Simulation summary

Nb adatom on Rh(110) | transition-state theory on PBEsol (remark: the same calculation in r2SCAN+rVV10 missed its lab check on barriers; the adatom is metastable, as it's lower once it enters or rearranges the surface) | single-path hopping rate in the second most favourable direction at 25 °C 3.7e-20 s⁻¹ | single-path hopping rate in the second most favourable direction at 100 °C 8.1e-14 s⁻¹ | single-path hopping rate in the second most favourable direction at 250 °C 1.4e-06 s⁻¹ | single-path hopping rate in the second most favourable direction at 400 °C 0.014 s⁻¹
Au adatom on W(211) | transition-state theory on r2SCAN+rVV10 with PBEsol's prefactor (remark: this method missed its lab check on barriers; the program warned about an electronic state; the slab's magnetism may be an artefact) | single-path hopping rate in the second most favourable direction at 25 °C 12000 s⁻¹ | single-path hopping rate in the second most favourable direction at 100 °C 450000 s⁻¹ | single-path hopping rate in the second most favourable direction at 250 °C 2.7e+07 s⁻¹ | single-path hopping rate in the second most favourable direction at 400 °C 2.7e+08 s⁻¹